compound & symmetry & system & theory & remark & result & observed \\
\hline
hexagonal diamond elemental silicon & P6_3/mmc, #194 & - & PBEsol & - & K0 94 GPa & Si (cubic diamond, Fd-3m): bulk modulus 98 GPa (298 K) \\
intermetallic PtAu & P-6m2, #187 & - & PET-OMAD-S (machine-learned potential) & - & volume 16.0 Å3/atom & - \\
Cd2Zn2S3Te & P3m1, #156 & - & HSE06 & - & calculated min. direct gap 0.362 eV & - \\
HgZnSSe & R3m & -3.6% uniaxial strain along [0001] & Stillinger-Weber (force field) & - & total energy per atom referenced to zero strain 8.314 meV per atom; tension-positive uniaxial stress -3.068 GPa & - \\
Hg2Ge2N3Cl3 & R3 & - & PBEsol+D3 & - & CBM effective mass 0.12 mₑ & - \\
wurtzite magnesium selenide & - & +3.6% shear, axes [0001] and [11-20] & PBEsol & without LO-TO splitting & highest phonon wavenumber at q = 0 (without LO–TO splitting) 289 cm-1 & - \\
potassium magnesium hafnium oxide K2MgHfO4 & C2/m, #12 & - & revPBE & doubtful & hole conductivity effective mass (directional harmonic mean) 2.120 mₑ & - \\
iron cobalt boride FeCoB2 & Pmn2_1, #31 & -1.5% uniaxial deformation along [010] & PBEsol & - & calculated electronic band gap 0.00 eV & - \\
titanium(IV) oxide & P3_221, #154 & +0.75% (0001) biaxial strain & GFN1-xTB (tight binding) & - & calculated electronic band gap 3.13 eV & unstrained TiO2 (phase not stated): band gap 3.0 eV (bulk) \\
hafnium platinum silicide HfPtSi & F-43m, #216 & uniaxial [001] strain of +3%, laterally clamped & HSE06@PBE & - & calculated min. direct gap 2.472 eV & - \\
tantalum vanadium oxide TaVO4 & P-42_1m, #113 & non-spin-polarized & PBE & - & average DOS within approximately ±0.4 eV of the Fermi level 0.747 states/eV per atom & - \\
ordered Sn0.5Ge0.5Pb2 & P3m1, #156 & - & PET-MAD-S 1.6 (machine-learned potential) & - & volume 37.3 Å3/atom & - \\
rutile germanium(IV) oxide & - & - & PBE & - & lattice parameter a 4.467 Å; unit cell dimension c 2.894 Å; crystallographic density Dx 6.017 g/cm³; mean nearest-neighbour distance 1.892 Å & a = 4.39, c = 2.86 Å (rutile), density 6.239 g/cm³ (tetragonal, 298 K) \\
strontium hafnium zirconium oxide Sr2HfZrO6 & I4/m, #87 & -1.5% (001) biaxial strain & PBE & - & lattice parameter a 5.710 Å; unit cell dimension c 8.433 Å; crystallographic density Dx 6.534 g/cm³; mean nearest-neighbour distance 2.183 Å; d_min(O–first shell) 2.067 Å; d_max from O to its first coordination shell 2.119 Å & - \\
double perovskite Ba2CaTeO6 & - & external pressure of 3 GPa & r²SCAN+SOC & - & volume 14.5 Å3/atom & - \\
barium strontium vanadium oxide Ba2Sr2V3O10 & Fmm2, #42 & - & r²SCAN & - & net magnetization 0.18 μ_B/atom & - \\